Simulation summary

FeRhCo₂ (P4/mmm) | WC | density of states N(E) averaged over approximately EF ± 0.2 eV 1.346 states/eV per atom | mean magnitude of the group velocity on the Fermi surface 2.772 10⁵ m/s | spin polarization around the Fermi energy -32.72 % | highest spin moment of any atom 2.716 Bohr magnetons
B2 PdAl, on the lattice of PdGa | WC | density of states N(E) averaged over approximately EF ± 0.2 eV 0.325 states/eV per atom | mean magnitude of the group velocity on the Fermi surface 9.691 10⁵ m/s
Zn₃As₂ (R3̄c) | LAK | density of states N(E) averaged over approximately EF ± 0.2 eV 0.023 states/eV per atom
Nb₅Ge (P6̄2m) | OFR2 | density of states N(E) averaged over approximately EF ± 0.2 eV 0.911 states/eV per atom
Y₃Ag₄Al₂ (C2/m) | optPBE-vdW | density of states N(E) averaged over approximately EF ± 0.2 eV 0.705 states/eV per atom
Sc₂In₂SbTe₃ (Imm2) | PBEsol | density of states N(E) averaged over approximately EF ± 0.2 eV 0.394 states/eV per atom
Ca3Ag2In (P4/mmm) | r2SCAN (remark: doubtful) | density of states N(E) averaged over approximately EF ± 0.2 eV 0.627 states/eV per atom | arithmetic mean of the Voigt and Reuss shear moduli 21.39 GPa | elastic stiffness constant C11 59.13 GPa | elastic stiffness constant C12 27.69 GPa | Voigt-Reuss-Hill Poisson ratio ν_VRH 0.271 | longitudinal sound speed in the polycrystalline material 3.774 km/s
In₃Te₄ (R3̄m), -3% uniaxial strain along [0001] | vdW-DF | density of states N(E) averaged over approximately EF ± 0.2 eV 0.216 states/eV per atom
MnFe (Cmmm) | LDA+SOC | density of states N(E) averaged over approximately EF ± 0.2 eV 1.649 states/eV per atom | highest spin moment of any atom 0.124 Bohr magnetons | maximum magnitude of the site-projected orbital moment 0.003 Bohr magnetons
LaAu₂Cu₂ (I4/mmm) | r2SCAN | density of states N(E) averaged over approximately EF ± 0.2 eV 0.419 states/eV per atom | elastic stiffness constant C11 116.3 GPa | elastic stiffness constant C12 83.72 GPa | elastic stiffness constant C13 98.86 GPa | elastic stiffness constant C33 127.2 GPa | elastic stiffness constant C44 -2.51 GPa
Ag8Cd (I4/mmm) | HSE06 | density of states N(E) averaged over approximately EF ± 0.2 eV 0.264 states/eV per atom
MnIr3Al2 (P-3m1), at 15 GPa | r2SCAN | density of states N(E) averaged over approximately EF ± 0.2 eV 0.323 states/eV per atom | spin polarization around the Fermi energy 69.12 % | highest spin moment of any atom 3.567 Bohr magnetons
InGa4P2N2Sb (Cm) | mBEEF | density of states N(E) averaged over approximately EF ± 0.2 eV 0.108 states/eV per atom
TiPdGe (P6̄2m) | MS-B86bl | density of states N(E) averaged over approximately EF ± 0.2 eV 0.492 states/eV per atom
RhFe3 (Pmmn) | LDA | density of states N(E) averaged over approximately EF ± 0.2 eV 1.376 states/eV per atom | highest spin moment of any atom 0.000 Bohr magnetons
Ti₄InN₂S (P6̄m2), -1.2% biaxial strain in the (11-20) plane | MVS | density of states N(E) averaged over approximately EF ± 0.2 eV 0.509 states/eV per atom
Ni3In (P63/mmc), -0.8% uniaxial strain along [0001] | HSE06 | density of states N(E) averaged over approximately EF ± 0.2 eV 0.370 states/eV per atom | spin polarization around the Fermi energy -32.72 % | highest spin moment of any atom 0.660 Bohr magnetons
PbSnSe3 (P4/mbm) | PBEsol | density of states N(E) averaged over approximately EF ± 0.2 eV 0.312 states/eV per atom
Pd₃Se₄ (C2/m) | HSE06 | density of states N(E) averaged over approximately EF ± 0.2 eV 0.340 states/eV per atom
Cr2TaZrC4 (P2/m) | vdW-DF2 (remark: not the ground state) | density of states N(E) averaged over approximately EF ± 0.2 eV 0.570 states/eV per atom | spin polarization around the Fermi energy 44.27 % | highest spin moment of any atom 1.999 Bohr magnetons
HfTiAsB (P6₃mc) | OFR2 | density of states N(E) averaged over approximately EF ± 0.2 eV 0.324 states/eV per atom
hcp Ru (P63/mmc), -1.5% uniaxial strain along [11-20] | OFR2 | density of states N(E) averaged over approximately EF ± 0.2 eV 0.801 states/eV per atom | mean magnitude of the group velocity on the Fermi surface 6.555 10⁵ m/s | strain energy Es 5.554 meV per atom | axial stress under uniaxial loading (tensile positive) -8.509 GPa
ordered W₀.₅Mo₀.₅Pt (Cmmm) | rSCAN | density of states N(E) averaged over approximately EF ± 0.2 eV 0.764 states/eV per atom | mean magnitude of the group velocity on the Fermi surface 4.061 10⁵ m/s
L12 TiCo3 (Pm-3m) | PBEsol (remark: doubtful) | density of states N(E) averaged over approximately EF ± 0.2 eV 1.144 states/eV per atom | spin polarization around the Fermi energy -68.67 %
TiCu4 (I4/m), +4.5% biaxial strain in the (001) plane, other dimensions held | mBEEF | density of states N(E) averaged over approximately EF ± 0.2 eV 0.494 states/eV per atom
NaCl-type ZnS, started as rocksalt | LDA | density of states N(E) averaged over approximately EF ± 0.2 eV 0.255 states/eV per atom | mean magnitude of the group velocity on the Fermi surface 3.924 10⁵ m/s | relative energy vs. the wurtzite polymorph 276.8 meV per atom
Ta4Pd (I4/m), at 2.5 GPa | r2SCAN+SOC | density of states N(E) averaged over approximately EF ± 0.2 eV 0.840 states/eV per atom
HfPt₂Se₄Te₂ (Cm), -2% biaxial strain in the (001) plane | r2SCAN+D3(BJ) | density of states N(E) averaged over approximately EF ± 0.2 eV 0.170 states/eV per atom | strain energy Es 8.380 meV per atom | average in-plane stress (tensile positive) -2.625 GPa
La2Cu2AlInGa4 (Pmm2), +1.5% biaxial strain in the (100) plane, other dimensions held | WC+SOC | density of states N(E) averaged over approximately EF ± 0.2 eV 0.301 states/eV per atom
Ba₂Au₃ (R3̄m) | HSE06 | density of states N(E) averaged over approximately EF ± 0.2 eV 0.434 states/eV per atom
Rb₂Sc₂Sb₂S (I4/mmm) | PBEsol | density of states N(E) averaged over approximately EF ± 0.2 eV 0.266 states/eV per atom
Rb₂TlScCl₆ (P4/mmm) | r2SCAN | density of states N(E) averaged over approximately EF ± 0.2 eV 0.162 states/eV per atom